Calculated properties

With DFT-PBE, we obtain for ScNbB4 in Pmmm a density of states within about 0.2 eV of the Fermi energy of 0.122 states/eV per atom.

With DFT-r2SCAN, we obtain for rhombohedral AgSn<sub>2</sub>As<sub>2</sub> (silver tin arsenide) in R-3m a density of states within about 0.2 eV of the Fermi energy of 0.324 states/eV per atom.

With rVV10, we obtain for a two-dimensional (2D) nanosheet of InNb<sub>2</sub>S<sub>4</sub>ScSe<sub>4</sub> (+1% in-plane biaxial strain) a density of states within about 0.2 eV of the Fermi energy of 0.161 states/eV per atom, an energy difference ΔE with respect to the unstrained lattice of 1.162 meV atom⁻¹ and an average in-plane stress (tensile positive) of 0.519 N/m.

With DFT-PBE, we obtain for hexagonal AsClFe<sub>2</sub> in P-6m2 a density of states within about 0.2 eV of the Fermi energy of 0.920 states/eV per atom, an average v<sub>F</sub> of 2.014 10⁵ m/s, a spin polarisation in the vicinity of the Fermi level of -46.35 % and a maximum local spin moment of 1.831 μ_B.

With DFT-PBE, we obtain for trigonal Pd-Cu-Sn compound PdCuSn<sub>2</sub> in P-3m1 a density of states within about 0.2 eV of the Fermi energy of 0.331 states/eV per atom and an average v<sub>F</sub> of 10.27 10⁵ m/s.

Calculations on D022 Al<sub>3</sub>V with PW91 yield a density of states within about 0.2 eV of the Fermi energy of 0.205 states/eV per atom and an average v<sub>F</sub> of 2.126 10⁵ m/s.

With DFT-PBEsol, we obtain for tetragonal YInN<sub>2</sub> (yttrium indium nitride) in P4/mmm (+1% axial strain in the [110] direction) (remark: doubtful) a density of states within about 0.2 eV of the Fermi energy of 0.038 states/eV per atom.

With DFT-PBE, we obtain for monoclinic Ge<sub>2</sub>Si<sub>2</sub>Ti<sub>3</sub>V in Pm (+2.4% equibiaxial strain in (010)) a density of states within about 0.2 eV of the Fermi energy of 0.555 states/eV per atom.